DFT results

wurtzite GaN with Zn on 6.25% of the cation sites and Mo on 2.08% of the cation sites, stress-free, one quasi-random Ga44Zn3MoN48 cell, uniform polarization reversal through the layered hexagonal structure; DFT (PBEsol) (remark: the same calculation in r2SCAN+rVV10 missed its lab check; real films switch at far lower fields); intrinsic coercive field from the maximum slope of the switching path, forward: 33.7 MV/cm; ideal coercive field from the steepest point of the switching energy profile, backward: 34.7 MV/cm
wurtzite AlN with Nd on 8.33% of the cation sites, stress-free, one quasi-random Al44Nd4N48 cell, uniform polarization reversal through the layered hexagonal structure; DFT (r2SCAN) (remark: the same calculation in r2SCAN+rVV10 missed its lab check; real films switch at far lower fields); intrinsic coercive field from the maximum slope of the switching path, forward: 32.2 MV/cm; ideal coercive field from the steepest point of the switching energy profile, backward: 31.9 MV/cm
yttrium- and scandium-doped Pca2_1 Hf0.5Zr0.5O2 with the two dopants on 3.12% and 3.12% of the cation sites respectively and 1.56% of the O sites vacant for charge compensation, unstressed, one Hf15Zr15YScO63 SQS, uniform polarization inversion, SA-type oxygen displacement across the cation planes, Pbcm structure on the path; DFT (PBEsol) (remark: the same calculation in r2SCAN+rVV10 missed its lab check; real films switch at far lower fields); intrinsic coercive field from the maximum slope of the switching path, forward: 17.2 MV/cm; ideal coercive field from the steepest point of the switching energy profile, backward: 16.7 MV/cm
wurtzite Al0.75Sc0.25N with La on 8.33% of the cation sites, (0001) film at +1% biaxial strain, one quasi-random Al32Sc12La4N48 cell, uniform polarization reversal through the layered hexagonal structure; r²SCAN+rVV10 (remark: this method missed its lab check; real films switch at far lower fields); intrinsic coercive field from the maximum slope of the switching path, forward: 25.2 MV/cm; ideal coercive field from the steepest point of the switching energy profile, backward: 23.9 MV/cm
ferroelectric orthorhombic (Pca2_1) Hf0.25Zr0.75O2 with 4.69% uncompensated oxygen vacancies (per O site), zero stress, single Zr24Hf8O61 SQS, homogeneous polarization switching via the tetragonal phase; DFT-LDA (remark: the same calculation in r2SCAN+rVV10 missed its lab check; real films switch at far lower fields); intrinsic coercive field from the maximum slope of the switching path, forward: 13.3 MV/cm; ideal coercive field from the steepest point of the switching energy profile, backward: 13.2 MV/cm
polar orthorhombic (Pca21) HfO2 with Al on 12.5% of the cation sites, Ce on 6.25% of the cation sites and compensating vacancies on 3.12% of the O sites, stress-free, one quasi-random Hf26Al4Ce2O62 cell, uniform polarization reversal with oxygen crossing the cation planes, through Pbcm; DFT (PBEsol) (remark: the same calculation in r2SCAN+rVV10 missed its lab check; real films switch at far lower fields); intrinsic coercive field from the maximum slope of the switching path, forward: 17.7 MV/cm; ideal coercive field from the steepest point of the switching energy profile, backward: 17.2 MV/cm
polar orthorhombic (Pca21) ZrO2 with La on 6.25% of the cation sites and compensating vacancies on 1.56% of the O sites, with the dopants filling adjacent cation planes in turn, normal to the polar phase's b axis, stress-free, Zr30La2O63 cell, uniform polarization reversal through the tetragonal structure; r²SCAN+rVV10 (remark: this method missed its lab check; real films switch at far lower fields); intrinsic coercive field from the maximum slope of the switching path, forward: 16.3 MV/cm; ideal coercive field from the steepest point of the switching energy profile, backward: 10.3 MV/cm
yttrium- and titanium-doped Pca2_1 ZrO2 with the two dopants on 12.5% and 6.25% of the cation sites respectively and 3.12% of the O sites vacant for charge compensation, unstressed, one Zr26Y4Ti2O62 SQS, uniform polarization inversion, SA-type oxygen displacement across the cation planes, Pbcm structure on the path; r²SCAN+rVV10 (remark: this method missed its lab check; the polar phase is strongly distorted; real films switch at far lower fields); intrinsic coercive field from the maximum slope of the switching path, forward: 15.3 MV/cm; ideal coercive field from the steepest point of the switching energy profile, backward: 20.9 MV/cm
polar Pca2₁ phase of HfO2 with 3.12 cat.% Ba and compensating vacancies on 1.56% of O sites, (001) film, 0% biaxial strain, Hf31BaO63 SQS cell, homogeneous polarization switching via the tetragonal phase; r²SCAN+rVV10 (remark: this method missed its lab check; the tetragonal structure is distorted; real films switch at far lower fields); intrinsic coercive field from the maximum slope of the switching path, forward: 16.7 MV/cm; ideal coercive field from the steepest point of the switching energy profile, backward: 7.5 MV/cm
orthorhombic Pca2₁ Hf0.5Zr0.5O2, (001) film, -1% biaxial strain, Hf16Zr16O64 SQS cell, homogeneous polarization switching via the tetragonal phase; DFT (PBEsol) (remark: the same calculation in r2SCAN+rVV10 missed its lab check; real films switch at far lower fields); intrinsic coercive field from the maximum slope of the switching path, forward: 14.5 MV/cm; ideal coercive field from the steepest point of the switching energy profile, backward: 14.5 MV/cm
polar Pca2₁ phase of Hf0.5Zr0.5O2 with 6.25 cat.% Sc and compensating vacancies on 1.56% of O sites, (001) layer under equibiaxial strain of 0%, one Hf15Zr15Sc2O63 special quasi-random cell, domain-wall-free switching with interchange of spacer and polar sublayers; r²SCAN+rVV10 (remark: this method missed its lab check; real films switch at far lower fields); intrinsic coercive field from the maximum slope of the switching path, forward: 11.7 MV/cm; ideal coercive field from the steepest point of the switching energy profile, backward: 10.8 MV/cm
polar orthorhombic (Pca21) HfO2 with Zr on 25% of the cation sites, stress-free, one quasi-random Hf24Zr8O64 cell, uniform polarization reversal with the polar and spacer layers swapping roles; DFT (r2SCAN) (remark: the same calculation in r2SCAN+rVV10 missed its lab check; another path to the same state is lower; real films switch at far lower fields); intrinsic coercive field from the maximum slope of the switching path, forward: 15.1 MV/cm; ideal coercive field from the steepest point of the switching energy profile, backward: 15.2 MV/cm